DFT results

Task: estimate the r2SCAN meta-GGA result for AgZn2GaSe4 [I-42m, tetragonal].
Answer: Ag RMS displacement per axis at 298 K 0.154 Å, Zn RMS displacement per axis at 298 K 0.121 Å, Ga RMS displacement per axis at 298 K 0.103 Å and Se RMS displacement per axis at 298 K 0.105 Å